Simulation summary

gas-phase dissociative ionization e⁻ + TiCl(OMe)2 → Ti(OMe)2⁺ + Cl + 2 e⁻; CCSD(T)//ωB97X-D3(BJ) (remark: not checked against measurements); 0 K thermochemical limit for the reaction: 11.37 eV
gas-phase dissociative ionization e⁻ + GaHMe → GaMe + H⁺ + 2 e⁻; PBE0-D3(BJ)//ωB97X-D3(BJ) (remark: not checked against measurements); 0 K thermochemical limit for the reaction: 15.24 eV